First-principles data

formula  case  functional  remark  imaginary vibrational wavenumber of the carbon atom in a frozen host matrix, lowest of three modes [cm⁻¹]  median of the three carbon vibration frequencies in the frozen-host approximation [cm⁻¹]  highest of the three local vibrational mode (LVM) frequencies of C in the frozen host [cm⁻¹]
one additional C atom incorporated in an amorphous Ti₃₅Si₂₂N₄₃ matrix  in one cell, at the highest saddle of the easiest endless path, with nearby atoms Si 1.87, Ti 1.97, Ti 1.98 Å away  DFT-r2SCAN  a learned potential made the glass  169  586  786